Computed values

## CMgN₂ in R3̄m, no. 166
r2SCAN+rVV10 results
remark: without LO-TO splitting
ω_max(Γ): 2143 cm^-1

## CsI₃Sr in Cmcm, no. 63
r2SCAN results
remark: without LO-TO splitting
ω_max(Γ): 130 cm^-1